DFT results

When OsTeS (space group P213) is calculated with r2SCAN, the density ρ is 10.47 g/cm³, the ΔE vs. competing phases is 89 meV/atom and the atomisation energy per atom is 4.65 eV/atom.
When CsSc3Zr4N8 (space group P3m1) is calculated with r²SCAN+rVV10, the formation energy is -1.92 eV/atom.
When LiWO2 (space group P-1) is calculated with r2SCAN, the modulus of rigidity is 103 GPa and the Young's modulus E is 258 GPa.
When Ba2Cd3O5 (space group Immm) is calculated with r2SCAN, the bulk modulus K is 102 GPa.
We ran r2SCAN on Y9Mg17 (space group Cmmm) (remark: the magnetic order is undecided) and found that its magnetic moment is 0.07 μB/atom.
When Mn3(AsO4)2 (space group P21/c) is calculated with r²SCAN+U, the site magnetic moment (max.) is 4.28 Bohr magnetons, the volume magnetization μ0M is 0.00 T and the magnetic energy difference ΔE = E_other − EFM (lowest-energy other order) is -15 meV per magnetic atom.
We ran r2SCAN on CaScMg7Sn (space group Cmcm) and found that its bulk modulus K is 42 GPa.
When Mg9Sb2AsN3 (space group P-3m1) is calculated with HSE06, the calculated band gap is 1.70 eV.
When BaIr2P2 (space group P3221) (elements: metals) is calculated with r2SCAN (remark: another defect is cheaper), the lowest antisite pair formation energy is 7.65 eV.
We ran r2SCAN on Na2SO3 (space group P-3) and found that its modulus of rigidity is 23 GPa and its Young's modulus E is 60 GPa.
We ran r2SCAN on Cu2Te3 (space group Pmma) and found that its calculated band gap is 0.00 eV.
We ran HSE06 on Sr2InAlO5 (space group Ima2) and found that its calculated band gap is 3.39 eV.
We ran r2SCAN on the (310) surface of Cd3ZnS4 (space group P-43m) (remark: perhaps lowered by a distortion) and found that its surface energy γ is 0.65 J/m^2.
We ran LDA on HoErOsB6(0 1 0) (space group Pbam) and found that its surface energy γ is 3.10 J/m^2.
When Ca2Hf7O16 (space group P-31m) is calculated with r2SCAN, the calculated band gap is 4.50 eV.
We ran r2SCAN on CaPbMg14Te16 (space group P-4m2) and found that its calculated band gap is 1.83 eV.
When Ta2RuAu(0 0 1) (space group Pmma) is calculated with r2SCAN (remark: on (001), O next to Ta, H to Au and Ta), the H2O dissociation barrier relative to the adsorbed molecule at the r2SCAN level is 0.69 eV, the ΔE‡_diss from H2O(g) (r²SCAN) is 0.01 eV, the r²SCAN co-adsorption energy of adjacent H2O fragments is -1.35 eV and the energy of the H2O dissociation transition state with the r2SCAN functional is 0.01 eV.
We ran G0W0 from r²SCAN on A-type Dy2O3 (remark: 4f levels left out) and found that its calculated fundamental band gap from G₀W₀ is 6.40 eV. Measurements on Dy2O3 (Ia-3) find a band gap of 5.0 eV.
When Zr16PbC8Te7 (space group P-6m2) is calculated with r2SCAN, the bulk modulus K is 140 GPa.
When CsCuSnS3 (space group P2221) is calculated with r²SCAN+rVV10, the calculated lowest direct bandgap is 1.01 eV.
We ran r2SCAN on CsSr3Zn3Si20(1 1 0) (space group P42/mmc) and found that its vacuum work function is 3.42 eV.
When ThSiS4 (space group I41/amd) is calculated with r2SCAN, the magnetic moment is 0.00 μB/atom.
We ran r²SCAN+rVV10 on Rh4SnBi4Sb3(0 1 0) (space group P1) and found that its surface energy γ is 1.12 J/m^2.
We ran rev-vdW-DF2 on Sb3AtI9Br5Cl18 (space group P1) and found that its magnetic moment is 0.00 μB/atom.